[HSE06 on r2SCAN geometries] amorphous In-Ga-Zn-O (In:Ga:Zn = 3:1:2), Ga atom (bonded to 5 O; 3.46 Å from the defect) at interstitial H (charge -1; as a hydroxyl; nearest metals Zn at 2.6 Å, In at 2.8 Å, Ga at 2.8 Å, In at 2.8 Å and Zn at 2.9 Å) (remark: such values missed their lab check; a learned potential made the glass; it may ionize in a larger cell; metals trap two of the electrons, and in HSE06 such forms are almost never as stable as charge +1): nuclear quadrupole coupling constant C_Q of ⁷¹Ga = -7.4 MHz